Computed values

[r²SCAN ΔSCF on HSE06+D3(BJ) geometries] amorphous HfO2 on monolayer WSe2, W atom (bonded to 1 H at 1.86 Å and 5 Se at 2.50 to 2.53 Å; bonded to the added H; 3.1 Å into the monolayer WSe2 from the other interface) at a Se vacancy with added 2 H (charge -1; spin moment 1 μB; 2.0 Å into the monolayer WSe2 from the interface) in a stack (remark: atoms' shifts narrowly missed their lab check; one small model of the interface; the mean of any spin-split line): core-level W 4f binding-energy shift (relative to the mean line inside the monolayer WSe2 without the defect) = -0.50 eV
[PBEsol ΔSCF on r²SCAN geometries] 2H-WSe2 (P63/mmc), niobium–nitrogen complex (Nb(W)–N(Se)), 2H polytype, at the measured lattice, charge 0, atom: W with 1 N at 1.99 Å and 5 Se at 2.53 to 2.55 Å, 2.0 Å from the defect (remark: such values missed their lab check, which had only other elements): core-level W 4f binding-energy shift (relative to the perfect crystal) = 0.00 eV
[r²SCAN ΔSCF] monoclinic HfO2(010) between W(110) electrodes, W atom (bonded to 1 O at 2.17 Å and 10 W at 2.71 to 3.22 Å; bonded to the added O; 2.2 Å into the electrode from the electrode's outer plane) at interstitial O (2.5 Å into the electrode from the electrode's outer plane) in a stack (remark: atoms' shifts narrowly missed their lab check; one small model of the interface): core-level W 4f binding-energy shift (relative to the same atom without the defect) = 0.33 eV